Pb2SSe (Pmmn), at 1.5 GPa / rVV10 / density: 7.750 g/cm³ / mean distance to the nearest neighbour: 2.996 Å / mean distance from the Pb site to its 3 nearest neighbours: 3.022 Å
Mo3Ru5 (Pmm2), +1.5% biaxial strain in the (001) plane / PET-OMat-S (machine-learned potential) / energy relative to the unstrained cell: 9.171 meV/atom / mean in-plane stress, positive in tension: 6.659 GPa
HAsTe3 (R-3) / WC / calculated band gap: 0.0 eV
Pt2NCl (P-4m2), +0.8% biaxial strain in the (001) plane / PET-OMat-S (machine-learned potential) / energy relative to the unstrained cell: 0.793 meV/atom / mean in-plane stress, positive in tension: 0.996 GPa
ZrPtS2Te2, sheet / r²SCAN (remark: doubtful) / work function: 4.5 eV
zinc-blende CdTe (F-43m), +2% biaxial strain in the (111) plane / GGA-PBE (remark: doubtful) / energy relative to the unstrained cell: 5.260 meV/atom
TiAl3-type Pd3V, +1.2% biaxial strain in the (001) plane / MEAM (force field) / energy relative to the unstrained cell: 1.531 meV/atom / mean in-plane stress, positive in tension: 1.452 GPa
Re2SSeTe2 (P3m1) / GGA-PBEsol / density of states within about 0.2 eV of the Fermi level: 0.931 states/eV per atom
Ga6NAs5 (P3m1) / MACE-MPA-0+D3(BJ) (machine-learned potential) (remark: without LO-TO splitting) / top optical phonon: 541 cm-1
In3NSb2 (P3m1) / GGA-PBEsol / volume: 28 Å³/atom
α-FeNaO2 (R-3m) / GGA-PBEsol (remark: not the ground state) / energy of formation: -1.4 eV/atom; vs experimental value: formation enthalpy = -698 kJ/mol (trigonal, 298 K)
ordered W0.5Mo0.5Te2, two-dimensional (2D) nanosheet / DFT-LDA / electron affinity: 3.8 eV